formula	system	method	remark	binding energy of occupied level 1, counted from the highest, with levels of like energy grouped [eV]	binding energy of occupied level 2, counted from the highest, with levels of like energy grouped [eV]	binding energy of occupied level 3, counted from the highest, with levels of like energy grouped [eV]	binding energy of occupied level 4, counted from the highest, with levels of like energy grouped [eV]	binding energy of occupied level 5, counted from the highest, with levels of like energy grouped [eV]	binding energy of occupied level 6, counted from the highest, with levels of like energy grouped [eV]
gaseous GeMe3(tBu)	name: (tert-butyl)trimethylgermane	G0W0@ωB97X-D3(BJ)//ωB97X-D3(BJ)	-	9.3	10.4	11.7	13.0	13.5	13.8
gaseous RuFCl	name: chlorofluororuthenium	G0W0@ωB97X-D3(BJ)//ωB97X-D3(BJ)	not checked against measurements	10.3	10.4	10.9	11.8	12.3	12.7